DFT results

crystal	space group	theory	result
monoclinic Hf₃TeS₂H₃Br₃	Cm	r2SCAN+D3(BJ)	mean interatomic distance between sulfur and its 6 nearest neighbouring atoms 2.593 Å; mean interatomic distance between tellurium and its 6 nearest neighbouring atoms 2.880 Å
monoclinic SrMg₄S₅	C2/m	DFT (r2SCAN)	mean interatomic distance between sulfur and its 6 nearest neighbouring atoms 2.700 Å
monoclinic AcLaTl₂S₄	P2/m	hybrid DFT (HSE06)	mean interatomic distance between sulfur and its 6 nearest neighbouring atoms 3.136 Å
monoclinic Na₂AcYS₄	P2/m	DFT (r2SCAN)	mean interatomic distance between sulfur and its 6 nearest neighbouring atoms 2.932 Å
Rb2LaBiS4	P2/m	DFT (r2SCAN)	mean interatomic distance between sulfur and its 6 nearest neighbouring atoms 3.125 Å
orthorhombic Sr₃CaS₃O	Amm2	DFT (r2SCAN)	mean interatomic distance between sulfur and its 6 nearest neighbouring atoms 2.950 Å
Ca4Mg2Te5S	C2/m	DFT (r2SCAN)	mean interatomic distance between sulfur and its 6 nearest neighbouring atoms 2.928 Å; mean interatomic distance between tellurium and its 6 nearest neighbouring atoms 3.107 Å
orthorhombic SrSn₄Se₃S₂	Immm	DFT (r2SCAN)	mean interatomic distance between sulfur and its 6 nearest neighbouring atoms 2.984 Å
La6P4SeS	C2/m	DFT (r2SCAN)	mean interatomic distance between sulfur and its 6 nearest neighbouring atoms 3.067 Å; mean interatomic distance between selenium and its 6 nearest neighbouring atoms 3.106 Å
Sr5S4Se	C2/m	DFT (PBEsol)	mean interatomic distance between sulfur and its 6 nearest neighbouring atoms 2.996 Å
monoclinic Ca₂Mg₄Te₅S	C2/m	DFT (PBEsol)	mean interatomic distance between sulfur and its 6 nearest neighbouring atoms 2.786 Å; mean interatomic distance between tellurium and its 6 nearest neighbouring atoms 3.006 Å
monoclinic YTl₂BiSeS₃	Pm	DFT (r2SCAN)	mean interatomic distance between sulfur and its 6 nearest neighbouring atoms 3.030 Å; mean interatomic distance between selenium and its 6 nearest neighbouring atoms 3.078 Å
monoclinic Zr₄SeS	C2/m	DFT (r2SCAN)	mean interatomic distance between sulfur and its 6 nearest neighbouring atoms 2.689 Å; mean interatomic distance between selenium and its 6 nearest neighbouring atoms 2.736 Å
monoclinic Ba₂CaSnS₄	P2/m	DFT (r2SCAN)	mean interatomic distance between sulfur and its 6 nearest neighbouring atoms 3.056 Å
orthorhombic Pb₂Sn₂SeS₂Te	Pmmm	DFT (r2SCAN)	mean interatomic distance between sulfur and its 6 nearest neighbouring atoms 3.049 Å
PbSn3Se3S	Amm2	DFT (r2SCAN)	mean interatomic distance between sulfur and its 6 nearest neighbouring atoms 2.980 Å
Li2ThGeS4	P2/m	hybrid DFT (HSE06)	mean interatomic distance between sulfur and its 6 nearest neighbouring atoms 2.752 Å
Ba2Ca4Se5S	C2	DFT (r2SCAN)	mean interatomic distance between sulfur and its 6 nearest neighbouring atoms 3.038 Å; mean interatomic distance between selenium and its 6 nearest neighbouring atoms 3.095 Å